When P_Se in BeCdSe2 (I-42d) is calculated with r²SCAN, against HSE06's band edges, the height of P's acceptor level above the valence-band top is 0.81 eV and the defect's deepest level, from the nearer band edge is 0.81 eV.